Simulation summary

[r2SCAN+rVV10] Ba2OTe (space group P4/nmm), at 300 K: phonon frequency at 50% of cumulative κ_lat (grain size 100 nm) = 54 cm^-1, phonon frequency at 90% of cumulative κ_lat (grain size 100 nm) = 121 cm^-1
[r2SCAN+rVV10] GaSCl (space group Pmn2_1, no. 31), calculated at 300 K: phonon frequency at 50% of cumulative κ_lat (grain size 100 nm) = 69 cm^-1, phonon frequency at 90% of cumulative κ_lat (grain size 100 nm) = 159 cm^-1
[r2SCAN] PtIn6Ge2O9 (space group Fm-3m, no. 225), calculated at 300 K: phonon frequency at 50% of cumulative κ_lat (grain size 100 nm) = 54 cm^-1, phonon frequency at 90% of cumulative κ_lat (grain size 100 nm) = 183 cm^-1
[r2SCAN] strontium bismuth aluminum oxide (Sr3BiAlO6) (space group P2_1/c, no. 14), calculated at 300 K: phonon frequency at 50% of cumulative κ_lat (grain size 100 nm) = 67 cm^-1, phonon frequency at 90% of cumulative κ_lat (grain size 100 nm) = 469 cm^-1
[r2SCAN+U] lithium cobalt oxide (LiCo2O4) (space group P2/m, no. 10), calculated at 300 K: phonon frequency at 50% of cumulative κ_lat (grain size 100 nm) = 191 cm^-1, phonon frequency at 90% of cumulative κ_lat (grain size 100 nm) = 381 cm^-1
[r2SCAN] cadmium zinc sulfide (CdZn3S4) (space group P-43m, no. 215), calculated at 600 K: phonon frequency at 50% of cumulative κ_lat (grain size 100 nm) = 53 cm^-1, phonon frequency at 90% of cumulative κ_lat (grain size 100 nm) = 130 cm^-1
[r2SCAN+U] barium nickel tin oxide (BaNi2Sn2O7) (space group I4/mmm, no. 139), calculated at 600 K: phonon frequency at 50% of cumulative κ_lat (grain size 100 nm) = 117 cm^-1, phonon frequency at 90% of cumulative κ_lat (grain size 100 nm) = 293 cm^-1
[r2SCAN+U] hexagonal FeInO3, calculated at 300 K: phonon frequency at 50% of cumulative κ_lat (grain size 100 nm) = 133 cm^-1, phonon frequency at 90% of cumulative κ_lat (grain size 100 nm) = 275 cm^-1
[r2SCAN+U+rVV10] CrBr2 (space group C2/m), at 300 K: phonon frequency at 50% of cumulative κ_lat (grain size 100 nm) = 55 cm^-1, phonon frequency at 90% of cumulative κ_lat (grain size 100 nm) = 109 cm^-1
[r2SCAN] scandium vanadium cobalt antimonide (ScVCo2Sb2) (space group Pmn2_1, no. 31), calculated at 300 K: phonon frequency at 50% of cumulative κ_lat (grain size 100 nm) = 86 cm^-1, phonon frequency at 90% of cumulative κ_lat (grain size 100 nm) = 176 cm^-1
[r2SCAN] hafnium palladium bismuth antimonide (Hf3Pd4Bi2Sb2) (space group I-42m, no. 121), calculated at 600 K: phonon frequency at 50% of cumulative κ_lat (grain size 100 nm) = 42 cm^-1, phonon frequency at 90% of cumulative κ_lat (grain size 100 nm) = 105 cm^-1
[r2SCAN] CoAsS (space group P213), at 600 K: phonon frequency at 50% of cumulative κ_lat (grain size 100 nm) = 117 cm^-1, phonon frequency at 90% of cumulative κ_lat (grain size 100 nm) = 202 cm^-1